DFT results

crystal  symmetry  system  functional  remark  result  experiment
BiSb₃Te₆  Cm  neutral antisite Te on the Sb sublattice (Te(Sb)) (site 2 of 3), 30-atom cell, from the pure elements  PBE+D3(BJ)  -  ΔEf 0.76 eV  -
InGa₂PSb₂  I4̄m2  (1 0 0) slab, 6.4 Å film  PBEsol  -  calculated band gap Eg 0.00 eV  -
NaCrSe₂  R3̄m  (112̄0) slab, 5.7 Å film  LDA  doubtful: it includes the strain energy of another functional's geometry  specific surface energy 0.89 J m⁻²  -
SrCaPCl  P4/mmm  (1 1 0) slab, 15.2 Å film  PBEsol+D3(BJ)  -  ionisation energy 3.35 eV  -
ordered Sc₀.₈Al₀.₂N  C2/m  (1 0 0) slab, 13.6 Å film  LDA  doubtful: it includes the strain energy of another functional's geometry  specific surface energy 3.67 J m⁻²  -
ordered Cs₀.₅Rb₀.₅H  P4/mmm  -  PBE  doubtful: it includes the strain energy of another functional's geometry  enthalpy of mixing ΔH_mix from the Fm3̄m end members RbH and CsH 10.52 meV per atom  -
palladium (Pd)  Fm3̄m  (1 1 1) slab, 8.9 Å film  WC  -  density of states within about 0.2 eV of the Fermi energy 2.194 states/eV per atom  -
CoPtNi  Imm2  (010) surface, 3.6 Å film  PBE  -  avg. NN distance rNN 2.457 Å; slab thickness between the outermost nuclei 1.791 Å; shortest nearest-neighbor distance 2.419 Å  -
GeSb₂S₄  R3m  neutral antisite Ge on the S sublattice (Ge(S)) (site 3 of 4), 28-atom cell  rev-vdW-DF2  -  calculated gap between the highest occupied and lowest unoccupied levels 0.000 eV  -
α-tantalum hemicarbide  -  neutral Ta vacancy (V(Ta)), 27-atom cell, Ta-rich  PBEsol  -  ΔEf 5.41 eV  -
fcc lithium  -  (1 1 0) slab, 10.7 Å film  PBE  -  electron work function 2.34 eV  Li (phase not stated): work function = 2.9 eV (polycrystal, not well substantiated, field emission)
ordered W₀.₅Mo₀.₅Si₂  Cmme  (1 1 0) slab, 5.9 Å film  PBEsol  -  specific surface energy 2.75 J m⁻²  -
Ba₃GaN₃  P6₃/m  (0001) slab, 5.7 Å film  vdW-DF-C09  doubtful: it includes the strain energy of another functional's geometry  specific surface energy 0.62 J m⁻²  -
CoWMo₂Si₈  Immm  -  LDA  -  density of states within about 0.4 eV of the Fermi energy 0.313 states/eV per atom  -
alpha-quartz-type beryllium fluoride  -  (0001) slab, 12.2 Å film  r2SCAN+D4  -  ionisation energy 10.16 eV  -
ZnHgIn₄S₈  F4̄3m  -  PBE  -  longitudinal sound velocity vl (polycrystalline) 4.374 km/s; polycrystalline transverse sound velocity 2.165 km/s; Debye temperature ΘD from the average sound velocity 253.9 K  -
ordered Ta₀.₅Nb₀.₅C  R3̄m  (101̄0) slab, 3.6 Å film  PBEsol  -  electron work function 3.76 eV  -
aluminum oxychloride (AlOCl)  Pmmn  F replacing O (F(O)), 1 in 8  rev-vdW-DF2  -  substitution energy 3.34 eV  -
stishovite (silica)  P4₂/mnm  (0 0 1) slab, 4.0 Å film  HSE06@PBE  -  EA 4.37 eV  SiO2 (amorphous): electron affinity = 0.9 eV (300 K, approximate)
silver chloride (AgCl)  P6₃mc  (101̄0) slab, 14.6 Å film  PBEsol  -  EA 4.96 eV  AgCl (Fm-3m): electron affinity = 3 eV
MgCd₄HgSeS₅  Cm  -  SevenNet-0 (machine-learned potential)  -  bulk elastic modulus 49 GPa  -
SiSn  P-6m2  (0001) surface, 14.1 Å film, hydrogen-capped  RPBE  -  EA 3.92 eV  -
MnFeCo  P3m1  -  PBEsol  -  density of states within about 0.4 eV of the Fermi energy 1.495 states/eV per atom; spin polarization around the Fermi energy -2.46 %; largest on-site spin moment 0.618 μ_B  -
TaAsP  C2/m  (1 0 0) slab, 15.9 Å film  PBEsol  -  electron work function 4.76 eV  -
WMo₂Si₆  C222  -  PET-MAD-S 1.6 (machine-learned potential)  -  lowest q = 0 optical phonon frequency ν_opt (minus sign if imaginary) 167.6 1/cm  -
Zr2VZn3  R-3m  -  PET-OMat-S (machine-learned potential)  -  bulk elastic modulus 97 GPa  -
InGaNAs  R3m  neutral antisite As on the Ga sublattice (As(Ga)), 28-atom cell  optB88-vdW  -  density of states within about 0.4 eV of the Fermi energy 0.144 states/eV per atom  -
In₂Al₂P₃As  Amm2  neutral Al vacancy (V(Al)) (next to 2 As and 2 P), 32-atom cell, from the pure elements  LDA  doubtful: it includes the strain energy of another functional's geometry  ΔEf 4.57 eV  -
Ge₄S₂TeSe  Cm  -  LDA  -  volume 21.7 Å^3/atom  -
Ga₅AlN₆  P31m  (101̄0) slab, 14.3 Å film  r2SCAN  -  avg. NN distance rNN 1.897 Å; slab thickness between the outermost nuclei 12.76 Å; shortest nearest-neighbor distance 1.835 Å  -
W2MoSi6  C2/m  (100) surface, 11.7 Å film  RPBE  -  electron work function 4.33 eV  -
Zn₃S₂Se  Imm2  (1 0 0) slab, 5.7 Å film  HSE06@PBE  -  ionisation energy 6.59 eV  -